RbAu(N3)4 [C2/c] | r²SCAN | electron effective mass m*: 4.50 m0